First-principles data

Calculations on orthorhombic antipolar ZrO2 (space group No. 61, Pbca) containing indium on 6.25% of its cation sites and charge-balancing oxygen vacancies on 1.56% of its O sites (epitaxially strained to the (111) plane of the polar phase at +2% biaxial strain, in its own lowest-energy orientation, single Zr30In2O63 SQS) with HSE06 on r²SCAN+rVV10 geometries (remark: not checked against measurements) yield a computed energy gap (counting any defect levels) of 5.00 eV. Calculations on a Zn atom (neighbours O at 1.94, 1.99 and 2.02 Å; H at 1.58 Å; nearest metal In at 2.95 Å; 1.58 Å from the defect) at an O vacancy holding one H (charge 0; as H on metal; the missing O was bonded to 2 In and 2 Zn; nearest metals In at 1.7 Å, In at 2.1 Å, Zn at 2.5 Å, Zn at 2.7 Å and Zn at 2.9 Å) in amorphous multicomponent oxide with In, Ga and Zn cations in a mole ratio of 5:1:6 with r²SCAN (remark: a learned potential made the glass; it may ionize in a larger cell; this form is never the stable one in HSE06) yield a s contribution to the local spin moment in the PAW sphere of 0.015 electrons, a p spin population ρp inside the atom's PAW sphere of 0.015 electrons and a d spin density integrated over the atom's PAW sphere of 0.003 electrons. With r²SCAN on r²SCAN+rVV10 geometries, we obtain for reacted AlHMe2 (split into CH3Al (on Co), H (on Co) and CH3 (on Co)) on clean Co(0001) (at a coverage of 1.19/nm²) (remark: other products may be lower) a work function of the adsorbate-covered surface of 4.26 eV. With B2GP-PLYP-D3(BJ)//ωB97X-D3(BJ), we obtain for the gas-phase dissociative electron attachment e⁻ + Hf(NMe2)3(SMe) → Hf(NMe2)3⁻ + SMe (remark: not checked against measurements) a 0 K thermochemical limit for the reaction of 3.97 eV.